formula; space group; case; method; defect formation energy ΔHD,q (q = +2, EF = EV) [eV]; defect formation energy ΔHD,q (q = +1, EF = EV) [eV]; defect formation energy ΔHD,q (q = 0, EF = EV) [eV]
O6Pb2TiZr; R3m, no. 160; zirconium-on-titanium antisite, in the growth environment that most promotes this defect; r2SCAN with HSE06 band edges; 0.51; -0.17; 0.05